unsupported (100) nanosheet comprising 6 cationic layers of m-Hf0.5Zr0.5O2 (P21/c), interleaved Hf and Zr planes, top and bottom surfaces each with 2 H2O adsorbed per 27 Å² cell | r2SCAN+rVV10 (remark: not checked against measurements) | surface stress along the cell's 5.21 Å edge (positive if tensile) 0.49 N/m | surface stress perpendicular to the cell's 5.21 Å edge (positive if tensile) -1.17 N/m | magnitude of the shear surface stress along the cell's 5.21 Å edge 0.00 N/m